double perovskite NbAlSr2O6 by an optimally tuned hybrid (PBE-based, with a spin-orbit correction) → calculated Eg^dir − Eg (optimally tuned hybrid) 0.00 eV
gamma-CuI by an optimally tuned hybrid (PBE-based, with a spin-orbit correction) → calculated Eg^dir − Eg (optimally tuned hybrid) 0.00 eV
LiCu3ZnSi2S7 [Cc] by an optimally tuned hybrid (PBE-based, with a spin-orbit correction) → calculated Eg^dir − Eg (optimally tuned hybrid) 0.00 eV
ScH2Br [Pca2_1, orthorhombic] by an optimally tuned hybrid (PBE-based, with a spin-orbit correction) → calculated Eg^dir − Eg (optimally tuned hybrid) 0.12 eV
SnZnLi2Te4 [I-4, tetragonal] by an optimally tuned hybrid (PBE-based, with a spin-orbit correction) → calculated Eg^dir − Eg (optimally tuned hybrid) 0.22 eV
CuBi2LaO4Br2 [I-4m2, tetragonal] by an optimally tuned hybrid (PBE-based, with a spin-orbit correction) → calculated Eg^dir − Eg (optimally tuned hybrid) 0.00 eV
AlSbO4 [P-42_1m, tetragonal] by an optimally tuned hybrid (PBE-based, with a spin-orbit correction) → calculated Eg^dir − Eg (optimally tuned hybrid) 0.00 eV
Mg5SeS4 [R3m] by an optimally tuned hybrid (PBE-based, with a spin-orbit correction) → calculated Eg^dir − Eg (optimally tuned hybrid) 0.68 eV
AlLiSi2As4 [I-4, tetragonal] by an optimally tuned hybrid (PBE-based, with a spin-orbit correction) → calculated Eg^dir − Eg (optimally tuned hybrid) 0.00 eV
CuLuBaS3 [Cmcm, orthorhombic] by an optimally tuned hybrid (PBE-based, with a spin-orbit correction) → calculated Eg^dir − Eg (optimally tuned hybrid) 0.27 eV
VK2SbSeS4 [Pnma, orthorhombic] by an optimally tuned hybrid (PBE-based, with a spin-orbit correction) → calculated Eg^dir − Eg (optimally tuned hybrid) 0.00 eV
α-Ga2O3 [R-3c] by an optimally tuned hybrid (PBE-based, with a spin-orbit correction) → calculated Eg^dir − Eg (optimally tuned hybrid) 0.24 eV
Al2CuPN4 [Pnma, orthorhombic] by an optimally tuned hybrid (PBE-based, with a spin-orbit correction) → calculated Eg^dir − Eg (optimally tuned hybrid) 0.54 eV
Cd3Cs2S4 [Ibam, orthorhombic] by an optimally tuned hybrid (PBE-based, with a spin-orbit correction) → calculated Eg^dir − Eg (optimally tuned hybrid) 0.00 eV
BeLi2O2 [P2_1/c, monoclinic] by an optimally tuned hybrid (PBE-based) → calculated Eg^dir − Eg (optimally tuned hybrid) 0.00 eV, tuned short-range Fock exchange fraction α 35.5 %, spread of the Wannier function used for tuning 0.87 Å²
kyanite-type Al2GeO5 [P-1] by an optimally tuned hybrid (PBE-based, with a spin-orbit correction) → calculated Eg^dir − Eg (optimally tuned hybrid) 0.06 eV